3C-SiC [F-43m], Au on C's site, charge +3, no free-carrier scattering
functional: HSE06 (partly with r2SCAN force constants) + T-matrix and Boltzmann transport
remark: the same calculation in r2SCAN missed its lab check on dopants that give free carriers; the defect's scattering is probably a little low; rough, as it's largely extrapolated to long waves; from a small supercell, whose images affect the defect strongly
lattice part of the thermal conductivity at 300 K with 1 × 10²¹ defects per cm³: 36.7 W/m-K